First-principles data

[r2SCAN+rVV10] a 4-layer stack of GaSe in AbbA BccB CbbC BaaB stacking, sites lettered from the bottom, anions in capitals: a (fixed at the monolayer value) = 3.751 Å
[HSE06 ΔSCF on r2SCAN+rVV10 geometries] bare β-Ga2O3(010), surface Ga atom (bonded to 3 O, and to Cl of the adsorbate; 0.2 Å below the adsorbate-free surface's top heavy atom; one of 2 alike) beside reacted BCl3 (split into BCl2 (on Ga and O) and Cl (on Ga)), coverage 0.73 per nm² (remark: its lab check passed, but had no case like this; the surface is metastable, as it has a lower form; other products may be lower): ΔBE(Ga 2p3/2) vs. the substrate peak = 0.07 eV
[HSE06-D3(BJ)//r2SCAN+rVV10] amorphous SiO2 with 1.4 free OH per nm², etch step (*O)2SiF2 + H2O(g) → (*O)SiF2(OH) + *OH (H2O breaking the Si-O back bond; once the site has reacted with 1 HF), at the Si that starts bonded to F at 1.58, F at 1.58, O at 1.59 and O at 1.61 Å, whose 1.61 Å bond breaks, 1.45 nm² cell (remark: one patch of a glass that a learned potential made; one site of one small amorphous model; the surface is metastable, as it has a lower form): calculated electronic band gap of the thin slab prior to the step, with surface states included = 7.12 eV, E_HOMO − E_vac of the slab before reaction = -9.14 eV, E_LUMO (slab, before reaction, vs. vacuum) = -2.01 eV, calculated E_g of the thin slab at the TS, surface states included = 7.00 eV, calculated thin-slab band gap including surface states with the products adsorbed = 7.08 eV
[PBEsol] Mn cluster with 4 atoms on Al(111), most stable structure located, not reacted with the substrate (remark: the same calculation in r2SCAN+rVV10 missed its lab check): binding energy per atom relative to isolated adatoms (positive = bound) = 0.68 eV, ΔE for detaching one adatom to infinite separation on the surface = 0.74 eV, E_b/n relative to isolated gas-phase atoms (positive = bound) = 3.19 eV
[r2SCAN with a full core hole] amorphous In-Ga-O with In:Ga = 2:1, O atom (neighbours Ga at 1.81 Å (which has 4 O), In at 2.05 Å (6 O), In at 2.08 Å (6 O); 3.52 Å from the defect) at an O vacancy (charge +2; the missing O was bonded to 2 In and 1 Ga; nearest metals Ga at 1.9 Å, In at 2.5 Å, In at 2.8 Å, In at 3.2 Å and In at 3.6 Å) (remark: such values missed their lab check; a learned potential made the glass; includes a lasting rearrangement of the glass): O K-edge XAS onset shift vs. the same atom in the defect-free structure = -0.35 eV, O K-edge XAS centroid shift vs. the same atom in the defect-free structure = 0.39 eV
[HSE06 on r2SCAN geometries] amorphous In-Zn-O with In:Zn = 1:3, O atom (bonded to 4 Zn at 1.95 to 2.09 Å), pristine structure from quench run 7 (remark: such values missed their lab check; a learned potential made the glass): ¹⁷O quadrupole coupling constant (C_Q) = 1.99 MHz
[HSE06 at r2SCAN's lattice] ferroelectric orthorhombic hafnium(IV) oxide, vacancy-H pair (V_Hf–H_i), charge -1, C1 symmetry, local vibrational mode: the 2nd highest of 3, a bend or wag of H across its bond to O: harmonic frequency ω = 1040 cm⁻¹
[BEEF-vdW on rev-vdW-DF2 geometries] clean Cu(110), ordered monolayer of the carboxylic acid C7H6O2 (R-COOH → RCOO* + ½ H2, R = phenyl), 3.72 molecules/nm², 1 per cell (remark: not checked against measurements): surface work function prior to functionalisation = 4.66 eV